Simulation summary

ordered Hf0.5Zr0.5O2 (Pc), Al_Zr-Y_Hf associate, defect with net charge 0 in the polar orthorhombic polymorph, (001) planes occupied alternately by hafnium and zirconium by r2SCAN (remark: such values missed their lab check, which had only other elements) -> Hf 4f XPS binding energy shift from the pristine host (initial-state approximation, one atom 3.8 Å away from the defect center) -0.09 eV, Hf 4f XPS binding energy shift from the pristine host (initial-state approximation, one atom 4.5 Å away from the defect center) -0.27 eV
gaseous Nb(O)HEt2, name: diethylhydridooxoniobium by ωB97M-V//ωB97X-D3(BJ) -> contribution of niobium 4d atomic orbitals to the molecular orbital holding the excess electron in the rearranged anion 85 %, contribution of hydrogen 1s atomic orbitals to the molecular orbital holding the excess electron in the rearranged anion 5 %, spatial extent (rms radius) of the excess-electron orbital in the anion at its rearranged geometry 1.5 Å
periodic (110) heterostructure of alternating BaTiO3 and CaTiO3 perovskite layers, 1 and 1 cation planes in turn, stress-free, space group Amm2, pseudocubic axes a ≤ b by r2SCAN+rVV10 (remark: not checked against measurements; functionals give different forms of the perovskite cell) -> avg. Ti polar shift ∥ a 0.000 Å, site-averaged Ti polar displacement δb 0.317 Å, mean polar off-centring of titanium along the c axis 0.000 Å
titanium monosilicide (Pnma), diffusion of interstitial Mo, b < c < a by optB86b-vdW on r2SCAN geometries (remark: not checked against measurements) -> migration energy along [010] 0.73 eV, barrier to long-range 3D migration 1.05 eV, formation energy of the highest transition state for Mo migration, referenced to bulk Mo 5.95 eV, energy cost of the true interstitial over the most stable form, where it replaces a host atom on its site 0.12 eV, direct interstitial hopping barrier (no intermediate substitutional configuration) 0.60 eV
reaction of 1,3-cyclohexadiene (chd*) to cyclo[CH2CHCHCHCHCH]* + H* on N(CH3)2-covered Mo(110) with 3.6 N(CH3)2 per nm², 1.12 nm² cell, chd: 1,3-cyclohexadiene by harmonic transition-state theory on r2SCAN+rVV10//rev-vdW-DF2 (remark: the same calculation in rev-vdW-DF2 missed its lab check on clean surfaces' barriers; the layer rearranges into a higher form than its reference, and a lower one may exist; any barrier to entering the layer is left out; may be too fast, as any rise to the separated fragments isn't counted) -> common logarithm of the reaction probability per surface collision from the gas phase at 300 °C, layer blocking not included 0.0
α-cristobalite SiO2(101) surface with 4.9 single silanol groups/nm², reaction O-H* + NbF5 → O-NbF4* + HF (first ligand exchange), in-plane supercell area of 1.63 nm² by HSE06-D3(BJ)//r2SCAN+rVV10 with a CCSD(T) cluster correction (remark: r2SCAN+rVV10 missed its lab check on barriers; the path ends above the lowest product, and the step's own rise may be far lower) -> overall energy barrier including desorption (largest rise from any state to a subsequent one) 1.04 eV
wurtzite aluminum nitride (P6_3mc), B_Al-N_i associate, charge +1, spin 1, about Cs symmetry, nucleus: N with 1 N at 1.27 Å, 1 B at 1.62 Å and 1 Al at 2.02 Å, part of the defect and with the most spin by DD-PBE0 on HSE06 geometries (remark: the ground state is unsure; the sign means little, as η is near 1) -> e²Qq/h (¹⁴N) 0.89 MHz
Nb–N bond cleavage in NbO(OH)2-NHNbO(OH)2 (a cluster model of an oxidized niobium nitride surface) by HF in aqueous solution, 3 additional explicit water molecules, 1 M etchant, pathway in which the metal first binds the incoming group by ωB97M-V/C-PCM//B3LYP-D4 (remark: this method missed its lab check; the metal has fewer neighbors than in many solids, so may react far more easily than its film; the metal may hold too few waters; ωB97M-V's barriers on metals are below measured ones; forms with a further bridge, which can be much lower, were left out) -> Gibbs free energy barrier at 25 °C (largest rise from the reactants or any preceding minimum) 26.4 kJ mol⁻¹, log10(k_Eyring/s⁻¹) per bond at 25 °C with 1 mol/L etchant 8.2